DFT results

| Crystal | Case | Functional | Remark | Mean initial-state O 1s binding-energy shift (relative to the same atoms without the defect) [eV] |
|---|---|---|---|---|
| amorphous InGaZnO4 of low density (4.75 g/cm³) | 11 non-hydroxyl O atoms (those within 4 Å of the defect) at interstitial H (charge +1; as a hydroxyl; nearest metals Ga at 2.4 Å, In at 2.6 Å, Zn at 2.8 Å, Ga at 3.2 Å and Zn at 3.3 Å) | r2SCAN | not checked against measurements; a learned potential made the glass; without the cell's charged background, about 0.2 eV higher per unit of positive charge | 0.26 |